First-principles data

Y₂ScAlO₆ (P4/mmm, no. 123), in the unit cell of La₂ScAlO₆
functional: SCAN
electron band mass: 0.54 mₑ